Computed values

compound; case; method; remark; result
substitutional N at the O site in low-density amorphous InGaZnO4 (ρ = 5.24 g/cm³); at an O site originally bonded to Zn at 2.02 Å, Zn at 2.04 Å, In at 2.22 Å, In at 2.23 Å; DD-PBE0; "a learned potential made the glass; not checked against measurements, and a related check on crystals missed; a single hole may be bound too weakly; one site in one model; includes a lasting rearrangement of the glass"; effective two-electron correlation energy (U_eff) -0.26 eV
interstitial C at the interfaces of SiO2 with both polar surfaces of 4H-SiC; 0.7 Å into the 4H-SiC from interface 2, the C face, (000-1), of 4H-SiC against SiO2, bonded to 1 C + 3 Si at charge +2, bonded to 1 C + 1 H + 2 Si at charge -2; HISS; "one site in one model; the same calculation in HSE06 missed its lab check"; effective electron correlation energy, U_eff, of the defect in charge state +1 0.92 eV
silicon vacancy close to the Si(001)/HfO2 interface; 8.5 Å into the Si from interface 1, the upper (001) face of Si against HfO2, at a site bonded to 4 Si; TASK; "one site in one model; the defect moves or rebonds away from this site; not converged with the cell's size; the same calculation in HSE06 missed its lab check"; "effective electron correlation energy, U_eff, of the defect in charge state 0 0.63 eV; effective electron correlation energy, U_eff, of the defect in charge state -1 0.40 eV"
oxygen interstitial defect in a-In-Ga-O, In/Ga = 1/5; at a site where it rests at charge 0 as a peroxide ion, with O bonded to Ga at 1.89 Å, In at 2.19 Å, and O bonded to Ga at 1.92 Å, Ga at 1.99 Å; HSE; "a learned potential made the glass; not checked against measurements, and a related check on crystals missed; a single hole may be bound too weakly; one site in one model; a lower form of another sort isn't counted"; effective two-electron correlation energy (U_eff) -0.90 eV
interstitial H near the a-HfO2/a-SiO2 interface; 4.0 Å into the amorphous SiO2 from interface 2, bonded to 1 O at charge +1, bonded to 1 Si at charge -1; HISS; "one site in one model; includes a wider rearrangement of the stack; its depth differs with its charge; the same calculation in HSE06 missed its lab check"; effective electron correlation energy, U_eff, of the defect in charge state 0 -1.48 eV
O vacancy near the interface of SiO2 on the polar faces of GaN; 0.7 Å into the amorphous SiO2 from interface 1, the Ga face, (0001), of GaN against SiO2, at a site bonded to 2 Ga + 1 Si; TASK; "one site in one model; includes a wider rearrangement of the stack; the same calculation in HSE06 missed its lab check"; effective electron correlation energy, U_eff, of the defect in charge state -1 0.83 eV
N dopant at the O site of amorphous In-Zn-O with cation ratio In:Zn = 1:5; at an O site originally bonded to Zn at 2.08 Å, Zn at 2.08 Å, In at 2.20 Å, In at 2.31 Å; DD-PBE0; "a learned potential made the glass; not checked against measurements, and a related check on crystals missed; a single hole may be bound too weakly; one site in one model"; effective two-electron correlation energy (U_eff) -0.26 eV
O at an interstitial site in a-In2O3; at a site where it rests at charge 0 as a peroxide ion, with O bonded to In at 2.15 Å, In at 2.40 Å, and O bonded to In at 2.20 Å, In at 2.23 Å, In at 2.26 Å; DD-PBE0; "a learned potential made the glass; not checked against measurements, and a related check on crystals missed; a single hole may be bound too weakly; one site in one model"; effective two-electron correlation energy (U_eff) -1.03 eV
interstitial H near the interface of SiO2 on Si0.75Ge0.25(110) strained to Si; 8.5 Å into the Si0.75Ge0.25 from interface 2, bonded to 2 Si at charge +1, bonded to 1 Si at charge -1; r²SCAN; "one site in one model; the same calculation in HSE06 missed its lab check"; effective electron correlation energy, U_eff, of the defect in charge state 0 -0.39 eV
O-vacancy defect near the interface of an amorphous Al2O3 film on amorphous In3GaZn2O8; 1.4 Å into the amorphous In3GaZn2O8 from interface 2, at a site bonded to 1 Ga + 2 In + 1 Zn; HSE; "one site in one model; not converged with the cell's size; a lower structure may be missing; this method missed its lab check"; effective electron correlation energy, U_eff, of the defect in charge state +1 -0.72 eV
O-vacancy defect near the interface of an amorphous Al2O3 film on amorphous InGaZnO4; 4.2 Å into the amorphous Al2O3 from interface 2, at a site bonded to 3 Al; HISS; "one site in one model; not converged with the cell's size; a lower structure may be missing; the same calculation in HSE06 missed its lab check"; effective electron correlation energy, U_eff, of the defect in charge state +1 -1.49 eV
near-interface V_N in a pseudomorphic Al0.5Ga0.5N/GaN(0001) heterostructure; 1.0 Å into the Al0.5Ga0.5N from interface 1, the Ga face, (0001), of GaN against Al0.5Ga0.5N, at a site bonded to 1 Al + 3 Ga; HISS; "one site in one model; the same calculation in HSE06 missed its lab check"; "effective electron correlation energy, U_eff, of the defect in charge state +2 -0.04 eV; effective electron correlation energy, U_eff, of the defect in charge state +1 2.78 eV; effective electron correlation energy, U_eff, of the defect in charge state 0 0.17 eV"